Crystal & Symmetry & Case & Theory & Remark & Surface energy [J/m2] \\
\hline
CoSiZr (100) & #129 & d$_{slab}$ = 16.7 Å & r2SCAN+rVV10 & - & 2.7 \\
In$_2$IrLa (001) & #63 & d$_{slab}$ = 8.1 Å & rev-vdW-DF2 & doubtful: it includes the strain energy of another functional's geometry & 1.2 \\
Ru3PtGa4 & R-3m & (10-10) surface, 4.9 Å film & r2SCAN+D3(BJ) & doubtful: it includes the strain energy of another functional's geometry & 2.5 \\
C$_2$GaSeTi$_4$ (11-20) & #187 & d$_{slab}$ = 6.3 Å & PET-MAD-S 1.6 (machine-learned potential) & - & 2.2 \\
Co2Ni3 & I4/mmm & (001) surface, 17.5 Å film & r2SCAN+rVV10 & doubtful: it includes the strain energy of another functional's geometry & 2.9 \\
Rb2AgBiCl6 & I4/m & (100) surface, 7.3 Å film & SG4 & doubtful: it includes the strain energy of another functional's geometry & 0.1 \\
CdS$_2$Se$_2$Zn$_3$ (010) & #8 & d$_{slab}$ = 4.0 Å & SOGGA & doubtful: it includes the strain energy of another functional's geometry & 0.3 \\
K2S3 & Cmc21 & (100) surface, 3.6 Å film & r²SCAN & - & 0.3 \\
BCLi (11-20) & #194 & d$_{slab}$ = 4.1 Å & MACE-MPA-0 (machine-learned potential) & - & 2.7 \\
AuBa$_3$ (110) & #63 & d$_{slab}$ = 4.2 Å & PET-OMAD-S (machine-learned potential) & - & 0.3 \\
CuRh$_5$ (110) & #123 & d$_{slab}$ = 5.7 Å & r²SCAN & - & 2.5 \\
MgNiO3 & R-3 & (0001) surface, 4.5 Å film & PBEsol & - & 1.1 \\